Calculated properties

r²SCAN gives Ti3CoTe (space group P21/m) a magnetization of 0.073 T and a P(EF) of -15 %.

r²SCAN gives Fe5Co (space group P-1, no. 2) a magnetization of 2.52 T and a P(EF) of -53 %.

r²SCAN gives Sc5Co2Ag (space group I4/mcm) a magnetization of 0.021 T and a P(EF) of -7 %.

r²SCAN predicts that CrMnPt14 (space group P4/mmm, no. 123) has a magnetization of 0.11 T and a P(EF) of -11 %.

r²SCAN predicts that ScMn4B4 (space group P42/n, no. 86) has a magnetization of 0.63 T and a P(EF) of -84 %.

r2SCAN+U predicts that SrV7O12 (space group C2/m) has a magnetization of 0.73 T and a P(EF) of 100 %.

r2SCAN+U predicts that iron(IV) fluoride (space group P212121, no. 19) has a magnetization of 0.76 T.

r²SCAN predicts that CaAg3F12 (space group R-3c, no. 167) has a magnetization of 0.044 T and a P(EF) of -100 %.

r²SCAN gives Rb2PaWO6 (space group Fm-3m, no. 225) a magnetization of 0.080 T and a P(EF) of 100 %.

r²SCAN gives LaMgGe (space group Pnma, no. 62) a magnetization of 0.12 T and a P(EF) of -12 %.

r²SCAN predicts that elemental iron (space group Cmcm, no. 63) has a magnetization of 2.67 T and a P(EF) of -65 %. Experimentally, Fe (bcc, Im-3m) has a saturation magnetisation of 2.14 T (0 K).

r2SCAN+U gives NaPb2NpBr8 (space group P2/m, no. 10) a magnetization of 0.11 T.